Calculated properties

HISS run on a regular Si atom (as a self-trapping site) near the interface of SiO2 on Si3N4, 5.4 Å into the amorphous Si3N4 from interface 1, at a site bonded to 4 N (remark: one site in one model; the glass itself may hold the carrier; the carrier is trapped on other atoms nearby; not converged with the cell's size; the same calculation in HSE06 missed its lab check) finished: transition level above valence band of amorphous Si3N4 (-1/-2) = 4.71 eV